Simulation summary

r²SCAN+rVV10 gives As2Pb2Ra (No. 166) a mean Bader basin volume (Ra) of 31.9 Å³, a mean Bader basin volume (Pb) of 31.5 Å³ and a mean Bader basin volume (As) of 34.2 Å³.

r²SCAN+U+rVV10 gives Cl6CsFeMn (No. 149) a volume of 30.5 Å³ per atom.

r2SCAN predicts that MnSe4Zn3 (No. 215) has a mean Bader charge (Zn) of 0.77 e, a mean Bader charge (Mn) of 1.01 e and a mean Bader charge (Se) of -0.83 e.

r2SCAN gives CeNi2Sn2 (No. 129) a density of 8.27 g/cm³.